First-principles data

| Compound | Symmetry | Theory | Result |
|---|---|---|---|
| half-Heusler ZrPdGe | F-43m | DFT (r2SCAN) | crystal density 7.78 g/cc; formation energy ΔE_cp relative to the most competing phases 98 meV/atom; cohesive energy E_c 5.41 eV/atom |
| In8BH4I7 | #216 | r2SCAN+rVV10 | crystal density 4.69 g/cc; cohesive energy E_c 2.66 eV/atom |